Simulation summary

| Compound | Functional | Remark | Defect segregation energy with respect to bulk CuAl₂ (negative = bound) [eV] |
|---|---|---|---|
| diffusion of the pair of substitutional Ni and a vacancy on Cu sites along the (112)[1-10] symmetric tilt grain boundary in θ-CuAl2 | RPBE | not checked against measurements | -0.90 |